Computed values

- amorphous Hf0.62Si0.27Zr0.11O2: r²SCAN+rVV10 (remark: a learned potential made the glass) density 6.95 g/cm³